Computed values

When SrIn₂F₈ (space group #12) is calculated with r2SCAN meta-GGA, the Pugh's ratio B/G is 3.51, the longitudinal elastic wave velocity (vl) is 5.02 km s⁻¹, the shear sound velocity is 2.28 km s⁻¹, the mean sound velocity vm is 2.57 km s⁻¹, the θD is 333 K and the κ_min is 1.0 W m⁻¹ K⁻¹. When Ni₇ZnSb₂As₂ (space group #139) is calculated with r2SCAN meta-GGA, the (ρλ)_max (worst transport axis) is 31.2 ×10⁻¹⁶ Ω m². We ran r2SCAN meta-GGA on Ti3VW (space group P-1) and found that its unsigned on-site spin magnetic moment (Ti, w/ SOC) is 0.38 Bohr magnetons and its unsigned on-site spin magnetic moment (V, w/ SOC) is 1.36 Bohr magnetons. When Li₃LaP₂ (space group #164) is calculated with r2SCAN meta-GGA, the electron effective mass m* is 0.38 m_0. When La₂Pd₄GaAs₃ (space group #115) is calculated with r2SCAN meta-GGA, the interband ε2 at 3 eV is 9.8 and the interband ε2 at 5 eV is 7.5. When TaTe₄I (space group #2) is calculated with r2SCAN+rVV10, the elastic constant C44 is 8.8 GPa, the elastic constant C55 is 14.6 GPa, the elastic constant C66 is 13.2 GPa, the elastic constant C14 is 0.1 GPa, the elastic constant C15 is -0.5 GPa and the elastic constant C16 is 0.7 GPa. We ran r2SCAN meta-GGA on Nb6InBi (space group Pm-3) and found that its unscreened Drude plasma energy is 3.27 eV, its lowest plasmon excitation energy is 19.15 eV, its −ε1/ε2 at 633 nm is 0.01, its solar energy absorption of an opaque layer is 40 %, its luminous transmittance of a 10 nm thick film is 18 % and its average interband dielectric loss factor ε″ over the 800–2500 nm band is 45. We ran r2SCAN shifted to the HSE06 gap on SrGa₂As₂O₇ (space group #155) and found that its ordinary index no at 589 nm (E ⊥ c) is 1.81 and its n (E ∥ c, λ = 589 nm) is 1.73. We ran r2SCAN meta-GGA on V3S4 (space group C2/m) and found that its bulk modulus K is 84 GPa. We ran r2SCAN shifted to the HSE06 gap on SrAs2O6 (space group C2/c) and found that its direct absorption edge (α = 1 μm⁻¹) is 5.16 eV, its calculated absorption onset energy minus bandgap is 0.30 eV, its direct absorption edge (α = 10 μm⁻¹) is 6.28 eV, its absorption coefficient at 589 nm from direct transitions is 0.00 per μm and its limiting efficiency of a 0.5-micrometre-thick solar cell based on the direct absorption spectrum is 0.0 %. We ran r2SCAN+U on Mg₂Cr₂O₇ (space group #12) and found that its elastic constant C11 is 228 GPa, its elastic constant C12 is 87.4 GPa, its elastic constant C13 is 99.9 GPa, its elastic constant C22 is 165 GPa, its elastic constant C23 is 95.8 GPa and its elastic constant C33 is 193 GPa. We ran r2SCAN+rVV10 shifted to the HSE06 gap on Ca₅PoSe₄ (space group #87) and found that its ordinary index no at 589 nm (E ⊥ c) is 2.46 and its n (E ∥ c, λ = 589 nm) is 2.45.